DFT results

According to r²SCAN, Al substituting for Si at the Σ5 (310)[001] symmetric tilt grain boundary in fluorite NiSi2 (1 solute atom per 0.92 nm²) (remark: not checked against measurements) has a min E_seg vs. substitutional solute in bulk NiSi2 (E_seg < 0: segregation favored) of 0.03 eV.